First-principles data

Within LDA, FeSi2 (P4/mmm) (-1.6% biaxial strain in the (001) plane) is found to have a lowest ω_opt(Γ) (< 0 if imaginary) of 239.8 cm^-1.